Simulation summary

Compound	Space group	System	Theory	Remark	⁸⁷Sr hyperfine principal value A$_{1}$ (ordered by increasing magnitude) [MHz]	Strontium-87 hyperfine tensor eigenvalue with the middle absolute value [MHz]	⁸⁷Sr principal hyperfine coupling constant of largest magnitude [MHz]
monoclinic HfO2	P21/c	Nb on Hf's site next to Sr on Hf's site, charge 0, spin 1/2, about C1 symmetry, nucleus: Sr with 7 O at 2.33 to 2.47 Å, part of the defect, 2.37 Å from the atom with the most spin	HSE06	this charge is never the stable one; the isotropic part lacks core polarization	-11.2	-11.2	-27.4